Calculated properties

L12 Fe3Ga (+1.5% axial strain in the [001] direction) was studied in DFT (PBEsol), where its volumetric mass density equals 8.404 g cm⁻³, its average nearest-neighbour interatomic distance equals 2.532 Å, its shortest Ga–neighbor distance in the first coordination shell equals 2.532 Å, its first-shell Ga bond distance (max.) equals 2.559 Å and its mean strain normal to the load axis equals -0.633 %.

Within rev-vdW-DF2, SiTeI2 (space group C2/m) is found to have a volumetric mass density of 5.045 g cm⁻³, an average nearest-neighbour interatomic distance of 2.658 Å, a unit-cell parameter b of 3.582 Å, a cell angle beta (conventional cell) of 113.5 degrees and an average distance from the Te site to the atoms in its nearest-neighbour shell of 2.527 Å.